Simulation summary

GAM run on monoclinic Co6NiCu5 intermetallic in Pm, no. 6 finished: electronic density of states near the Fermi level (within about 0.4 eV) = 1.040 states/eV per atom, spin polarization around the Fermi energy = -72.50 %, maximum local spin moment = 1.849 μ_B
DFT-PBEsol run on tetragonal Mo5RuAl2 intermetallic in P-4m2, no. 115, neutral Al-on-Mo antisite defect (site 1 of 2), 32-atom cell finished: electronic density of states near the Fermi level (within about 0.4 eV) = 0.536 states/eV per atom
EV93 run on monoclinic ZrCu7Al5 intermetallic in C2, no. 5, neutral missing Al atom (next to 6 Al, 7 Cu and 1 Zr), 26-atom cell finished: electronic density of states near the Fermi level (within about 0.4 eV) = 0.379 states/eV per atom
DFT-PBEsol run on trigonal TiNiAl2 intermetallic in P3m1, no. 156, neutral Al-on-Ti antisite defect, 36-atom cell finished: electronic density of states near the Fermi level (within about 0.4 eV) = 0.638 states/eV per atom